crystal, case, functional, r(Sb-C) (center to ligand) [Å], r(Sb-Cl) (center to ligand) [Å], C–Sb–Cl interatomic angle [degrees], ∠Cl–Sb–Cl [degrees]
gaseous Sb(tBu)Cl2, name: (tert-butyl)dichloroantimony, ωB97X-D3(BJ), 2.154, 2.339, 96, 98